First-principles data

Compound & System & Functional & Remark & ΔG⦵ at 25 °C [kJ/mol] \\
\hline
aqueous conversion of [MoOF2(OH)2]⁻ (distorted trigonal bipyramidal, doublet) to [MoOF2(OH)2(H2O)]⁻ (octahedral, doublet) & H₂O(l) used to balance the equation & ωB97M-V/SMD//B3LYP-D4 with no outer waters & not checked against measurements & 8.9 \\
the aqueous conversion of [Ga(C3H6NO3)(H2O)4]²⁺ (octahedral, singlet, ligand bound by 1 amine N and 1 carboxyl O, protonated at alcohol O) to [Ga(C3H7NO3)(OH)(H2O)4]²⁺ (octahedral, singlet, ligand bound by 1 carboxyl O, protonated at alcohol O and amine N) & balanced by liquid water; ligand, in any protonation state: L-serinate & ωB97M-V/SMD//B3LYP-D4 with no outer waters & not checked against measurements & 14.0 \\